Computed values

K2BaCeO4 in P2/m, #10 was studied in r2SCAN + SOC, where its valence-band spin splitting equals 0.00 meV, its spin-splitting parameter α of the valence band equals 0.00 eV Å, its conduction-band spin splitting equals 0.00 meV and its spin-splitting strength α in the conduction band equals 0.00 eV Å.